DFT results

Calculations on ZrTi3Si2Ge2 [Pm] with r2SCAN yield an electronic DOS in a window of about ±0.2 eV centered on the Fermi energy of 0.364 states/eV per atom. Calculations on Ir4RhAl5 [P4/m] with SG4 yield an electronic DOS in a window of about ±0.2 eV centered on the Fermi energy of 0.282 states/eV per atom. Calculations on orthorhombic PdSi ((100) plane strained biaxially by -2.4%) with r2SCAN-L yield an electronic DOS in a window of about ±0.2 eV centered on the Fermi energy of 0.281 states/eV per atom and a mean in-plane stress σ_∥ (positive = tensile) of -5.115 GPa. With HISS, we obtain for TaWSi2As2 [P4mm] an electronic DOS in a window of about ±0.2 eV centered on the Fermi energy of 0.158 states/eV per atom. With HSE12, we obtain for Ti2ZnGa [I4/mmm] (constrained to the Ti2ZnSn lattice) an electronic DOS in a window of about ±0.2 eV centered on the Fermi energy of 0.604 states/eV per atom and a Fermi velocity averaged over the Fermi surface of 4.850 10⁵ m/s. With r2SCAN, we obtain for Nb6WAl [Pm-3] an electronic DOS in a window of about ±0.2 eV centered on the Fermi energy of 0.733 states/eV per atom. Calculations on Sc2PBi [P63/mmc] with HSE06 yield an electronic DOS in a window of about ±0.2 eV centered on the Fermi energy of 0.260 states/eV per atom. Calculations on SrPtGe3 [I4mm] with WC yield an electronic DOS in a window of about ±0.2 eV centered on the Fermi energy of 0.328 states/eV per atom. With WC, we obtain for ScZrAuZn [P4mm] an electronic DOS in a window of about ±0.2 eV centered on the Fermi energy of 0.986 states/eV per atom and a Fermi velocity averaged over the Fermi surface of 2.343 10⁵ m/s. Calculations on YTiNbIr2 [I-4m2] with HSE12 yield an electronic DOS in a window of about ±0.2 eV centered on the Fermi energy of 0.462 states/eV per atom. Calculations on WZrS2Se2 [P3m1] with rVV10 yield an electronic DOS in a window of about ±0.2 eV centered on the Fermi energy of 0.313 states/eV per atom, an arithmetic mean of the Voigt and Reuss shear moduli of 20.51 GPa, a Hill-averaged Young's modulus of 53.74 GPa, a c11 of 137.8 GPa, a c12 of 59.77 GPa and a c13 of 11.64 GPa. With MS-B86bl, we obtain for LuCo2Ge2 [I4/mmm] (+3% uniaxial strain along [001], other dimensions held) an electronic DOS in a window of about ±0.2 eV centered on the Fermi energy of 0.375 states/eV per atom. With HSE06, we obtain for β1-Cu3Al (uniaxial [111] strain of +1.5%, laterally clamped) an electronic DOS in a window of about ±0.2 eV centered on the Fermi energy of 0.223 states/eV per atom, a Fermi velocity averaged over the Fermi surface of 14.26 10⁵ m/s, an elastic strain energy of 1.799 meV atom⁻¹ and a uniaxial tensile stress (negative in compression) of 3.357 GPa. Calculations on TaNbSi3C5 [P3m1] (at a pressure of 6 GPa) with mBEEF (remark: doubtful: the average over energy may be far from the value at the Fermi level itself, and can even change the other way) yield an electronic DOS in a window of about ±0.2 eV centered on the Fermi energy of 0.321 states/eV per atom. With LAK, we obtain for Ca2AuCuP2 [P-6m2] (-0.5% biaxial strain in the (10-10) plane) an electronic DOS in a window of about ±0.2 eV centered on the Fermi energy of 0.144 states/eV per atom. With HSE06, we obtain for Sc2Hf2BiSb [I4mm] an electronic DOS in a window of about ±0.2 eV centered on the Fermi energy of 0.714 states/eV per atom. With PBEsol+SOC, we obtain for YZrIn [I4mm] an electronic DOS in a window of about ±0.2 eV centered on the Fermi energy of 0.809 states/eV per atom and a Fermi velocity averaged over the Fermi surface of 3.344 10⁵ m/s. Calculations on Ti2Pt [I4/mmm] with LDA+SOC yield an electronic DOS in a window of about ±0.2 eV centered on the Fermi energy of 0.628 states/eV per atom and a Fermi velocity averaged over the Fermi surface of 4.301 10⁵ m/s. With TASK, we obtain for CaIrSn [P4/nmm] ((001) in-plane biaxial strain of +3%, no out-of-plane cell relaxation) an electronic DOS in a window of about ±0.2 eV centered on the Fermi energy of 0.509 states/eV per atom. Calculations on TiNbRu3Ga [Amm2] (under uniaxial strain of -1.5% in the [001] direction) with vdW-DF2 yield an electronic DOS in a window of about ±0.2 eV centered on the Fermi energy of 0.245 states/eV per atom, an elastic strain energy of 2.332 meV atom⁻¹ and a uniaxial tensile stress (negative in compression) of -2.962 GPa. With r2SCAN, we obtain for Sr3GaO [Pm-3m] an electronic DOS in a window of about ±0.2 eV centered on the Fermi energy of 0.908 states/eV per atom. Calculations on V [Fd-3m] with rSCAN yield an electronic DOS in a window of about ±0.2 eV centered on the Fermi energy of 1.438 states/eV per atom. Calculations on BaCu4Sb2 [Cmmm] with MS-PBEl yield an electronic DOS in a window of about ±0.2 eV centered on the Fermi energy of 0.369 states/eV per atom. With r2SCAN-L, we obtain for Hf2RhAu3 [P4mm] an electronic DOS in a window of about ±0.2 eV centered on the Fermi energy of 0.451 states/eV per atom. With HSE06, we obtain for ZrAuZn4 [P6/mmm] an electronic DOS in a window of about ±0.2 eV centered on the Fermi energy of 0.359 states/eV per atom. Calculations on HfNi2Si2 [I4/mmm] with TM yield an electronic DOS in a window of about ±0.2 eV centered on the Fermi energy of 0.537 states/eV per atom. Calculations on AlHf4N4 [I4/m] (constrained to the ScHf4N4 lattice) with PBEsol yield an electronic DOS in a window of about ±0.2 eV centered on the Fermi energy of 0.498 states/eV per atom. Calculations on SrLa2YRu [P4/mmm] with PBEsol yield an electronic DOS in a window of about ±0.2 eV centered on the Fermi energy of 1.114 states/eV per atom, an arithmetic mean of the Voigt and Reuss shear moduli of 19.16 GPa, a Hill-averaged Young's modulus of 50.02 GPa, a c11 of 73.61 GPa, a c12 of 25.60 GPa and a c13 of 28.00 GPa. Calculations on Ca2Ge4AsP3 [Pm] (+2.25% shear strain between [010] and [001]) with rev-vdW-DF2 yield an electronic DOS in a window of about ±0.2 eV centered on the Fermi energy of 0.060 states/eV per atom, an elastic strain energy of 1.976 meV atom⁻¹ and a shear stress τ of 1.279 GPa. Calculations on TlCoCl3 [P63/mmc] (-2.4% biaxial strain in the (10-10) plane) with TM yield an electronic DOS in a window of about ±0.2 eV centered on the Fermi energy of 0.366 states/eV per atom, a spin polarization ratio near the Fermi energy of -0.82 % and a largest single-site spin moment (m_max) of 2.405 μ_B. Calculations on Ge2Se3 [R-3m] with mBEEF yield an electronic DOS in a window of about ±0.2 eV centered on the Fermi energy of 0.430 states/eV per atom. Calculations on Sn2AsSe [R-3m] (constrained to the Sn2AsTe lattice) with PBEsol yield an electronic DOS in a window of about ±0.2 eV centered on the Fermi energy of 0.621 states/eV per atom.